Computed values

We ran PBEsol+D3 on a (11$\bar{2}$0)-oriented CuPt-ordered GaP$_{0.5}$As$_{0.5}$ surface in R3m (3.9 Å thin film) and found that its valence band maximum below the vacuum level is 5.40 eV. When a (001) surface slab of ordered Hf$_{0.5}$Zr$_{0.5}$O$_2$ (~8 Å slab cut parallel to {101} of the tetragonal parent structure, with Se occupying the outermost O sites) is calculated with HSE06@PBE, the valence band maximum below the vacuum level is 6.96 eV.